Simulation summary

## MgLa2P2, film, in (100) orientation,, film thickness ~12 Å, plane indexed on the ordered lattice, Sc replacing the outermost La atoms
hybrid DFT (HSE06) results
workfunction: 3.30 eV

## BaAl2Sn2 [I4/mmm], (100) surface, 4.7 Å film
TASK results
workfunction: 3.57 eV